Ti8O13(205) slab (space group C2/m) by DFT (r2SCAN) -> surface energy per unit area 0.93 J/m2
antiperovskite Co3ZnN(100) slab by DFT (r2SCAN) -> surface energy per unit area 1.82 J/m2
TiNb2C2 (space group R-3m), (01-15) surface by DFT (r2SCAN) -> surface energy per unit area 2.25 J/m2
Li3SbO4(10-1) slab (space group P2/c) by DFT (r2SCAN) -> surface energy per unit area 0.91 J/m2